First-principles data

r2SCAN+rVV10 run on amorphous Al2O3 with 7.2 OH per 100 Å² of surface, reaction [C2H5S2]* + MoO2Cl2 → Cl* + [C2H5S2]MoO2Cl at a full inhibitor layer of 1,2-ethanedithiol (bound by ethanedithiol + OH* → C2H5S2* + H2O; 2.7 per nm²), supercell area of 1.11 nm² (remark: an unconfirmed saddle; one patch of a glass that a learned potential made; the slab has a lower form) finished: Mo–S distance between the reacting atoms in the transition state = 2.41 Å, Cl–Al distance between the reacting atoms in the transition state = 2.52 Å, Mo–Cl distance between the reacting atoms in the transition state = 2.57 Å, S–Al distance between the reacting atoms in the transition state = 2.61 Å
r2SCAN+rVV10 run on bare tungsten(110), reaction [S]* + Mo(NtBu)2(NMe2)2 → NMe2* + [S]Mo(NtBu)2(NMe2)* (Mo(NtBu)2(NMe2)2 = bis(tert-butylimido)bis(dimethylamido)molybdenum) at a full inhibitor layer of butanethiol (bound by BuSH → C4H9* + S* + ½ H2; 2.7 per nm²), supercell area of 1.48 nm² (remark: an unconfirmed saddle) finished: Mo–S distance between the reacting atoms in the transition state = 2.60 Å, Mo–N distance between the reacting atoms in the transition state = 3.13 Å, N–W distance between the reacting atoms in the transition state = 2.18 Å, S–W distance between the reacting atoms in the transition state = 3.17 Å
r2SCAN+rVV10 run on amorphous WO3 with 4.1 OH per nm² (a model of tungsten's native oxide), reaction [C4H9S]* + MoCl5 → Cl* + [C4H9S]MoCl4 at a full inhibitor layer of butanethiol (bound by BuSH + OH* → C4H9S* + H2O; 4.1 per nm²), 1.46 nm² cell (remark: an unconfirmed saddle; one patch of a glass that a learned potential made) finished: Mo–S distance between the reacting atoms in the transition state = 2.86 Å, Cl–W distance between the reacting atoms in the transition state = 2.74 Å, Mo–Cl distance between the reacting atoms in the transition state = 2.63 Å
r2SCAN+rVV10 run on amorphous MoO3 with 4.1 OH/nm² (model of the native oxide on Mo), reaction [C4H9S]* + MoCl5 → Cl* + [C4H9S]MoCl4 at a full inhibitor layer of butanethiol (bound by BuSH + OH* → C4H9S* + H2O; 4.1 per nm²), less one molecule per cell,, supercell area of 1.46 nm² (remark: one patch of a glass that a learned potential made) finished: smaller reactive Mo-S separation at the transition state = 2.38 Å, longer of the two Mo-S distances involved in the reaction at the transition state = 3.13 Å, smaller reactive Cl-Mo separation at the transition state = 2.57 Å, longer of the two Cl-Mo distances involved in the reaction at the transition state = 2.63 Å
r2SCAN+rVV10 run on bare Mo(110), reaction [S]* + Mo(CO)6 → [S]Mo(CO)5* + CO at a full inhibitor layer of benzenethiol (bound by PhSH → C6H5* + S* + ½ H2; 2.0 per nm²), 1.54 nm² cell (remark: an unconfirmed saddle) finished: Mo–S distance between the reacting atoms in the transition state = 3.95 Å, Mo–C distance between the reacting atoms in the transition state = 2.82 Å
r2SCAN+rVV10 run on amorphous Si3N4 film surface with NH2 and NH site densities of 4.3 and 4.3 nm⁻², respectively, reaction [C6H5S]* + MoO2Cl2 → Cl* + [C6H5S]MoO2Cl at a full inhibitor layer of benzenethiol (bound by PhSH + NH2* → C6H5S* + NH3; 3.4 per nm²), supercell area of 1.16 nm² (remark: one patch of a glass that a learned potential made; the slab has a lower form) finished: Mo–S distance between the reacting atoms in the transition state = 2.46 Å, Cl–Si distance between the reacting atoms in the transition state = 2.56 Å, Mo–Cl distance between the reacting atoms in the transition state = 2.51 Å, S–Si distance between the reacting atoms in the transition state = 2.64 Å